Ba₂Pt₄CuGa₃ (space group No. 115) by r²SCAN => average Bader volume per Ba atom 23.6 Å^3, average Bader volume per Pt atom 25.0 Å^3, average Bader volume per Cu atom 14.5 Å^3, average Bader volume per Ga atom 14.7 Å^3